r2SCAN run on oP10-chromium tetraboride finished: formation energy = -0.3 eV/atom
r2SCAN+U run on K2FeO3 (space group Cmcm) finished: formation energy = -1.6 eV/atom
r2SCAN+U run on Cs2MgFeO4 (space group I-4) finished: formation energy = -1.9 eV/atom
r2SCAN run on FeAu3Al6 (space group P3m1) finished: formation energy = -0.3 eV/atom
r2SCAN+D4 run on C5H5NCl2 (space group Cm) finished: formation energy = -0.1 eV/atom
r2SCAN run on Li2CuGaAs2 (space group I-42d) finished: formation energy = -0.5 eV/atom
r2SCAN+rVV10 run on titanium(III) oxybromide (space group Pmmn) finished: formation energy = -2.4 eV/atom
r2SCAN run on SrAg2Zn2 (space group I4/mmm) finished: formation energy = -0.2 eV/atom